Simulation summary

r2SCAN gives ThPaPt2P2 in P-6m2, No. 187 a total magnetic moment per atom of 0.0 Bohr magnetons per atom. r2SCAN predicts that KNaPtAs2 in Cmcm, No. 63 has a total magnetic moment per atom of 0.0 Bohr magnetons per atom. a learned potential, harmonic, on a structure that the potential relaxed and DFT didn't predicts that ScICl in C2/m has a lowest zone-center optical phonon frequency (MLIP, imaginary shown as negative) of 60 cm⁻¹, a ML-potential frequency of the top Gamma-point phonon excluding the LO shift of 283 cm⁻¹, a lowest vibrational wavenumber among modes that double the unit cell (machine-learned force field, negative when imaginary) of 19 cm⁻¹, a largest imaginary phonon frequency from a machine-learning potential (given as negative, 0 if none) of 0 cm⁻¹, a phonon ω_max (MLIP) of 296 cm⁻¹ and an average phonon frequency from a machine-learning interatomic potential of 153 cm⁻¹. r2SCAN gives HfPdGe in P21/m a ΔHf of -0.9 eV/atom. r2SCAN gives Cs2TlSbCl6 in Fm-3m, No. 225 a high-frequency dielectric constant ε∞ (r2SCAN) of 4.10. r2SCAN gives Y2Fe3NiGe2Si2 in C2, No. 5 a max. atomic moment of 2.60 Bohr magnetons, a Js of 0.55 T, a Fermi-level spin polarization magnitude of 10 % and a FM stabilisation energy against the most favourable competing order of 10.8 meV per magnetic atom. r2SCAN+rVV10 gives NaCuSnS3 in Cmcm, No. 63 a volume per atom of 20 Å³/atom. r2SCAN+U+rVV10 predicts that RbVWBr6 in P3m1, No. 156 has a max. atomic moment of 2.51 Bohr magnetons, a Js of 0.00 T and a FM stabilisation energy against the most favourable competing order of -144 meV per magnetic atom. PBE gives Mn3Fe in P63/mmc, No. 194 (no spin) a bulk modulus B of 287 GPa. r2SCAN gives NH4FeO2 in I-42d, No. 122 a ΔHf of -0.9 eV/atom. r2SCAN gives CoMnN2 in R3m a ΔHf of -0.2 eV/atom. r2SCAN+D4 gives NSF3 in Pnma, No. 62 a ρ of 2.32 g/cm3 and a formation energy ΔEcp relative to the most competing phases of 435 meV/atom. r2SCAN gives wurtzite magnesium telluride in P63mc, No. 186 a G-modulus of 13 GPa and a Young's modulus E of 36 GPa. HSE06 predicts that RhTaO4 in Cmmm has a calculated smallest direct gap of 1.21 eV. optB86b-vdW gives SiH3F in Cmc21 a total magnetic moment per atom of 0.0 Bohr magnetons per atom. r2SCAN gives Ni4BP in Pmc21, No. 26 a total magnetic moment per atom of 0.0 Bohr magnetons per atom.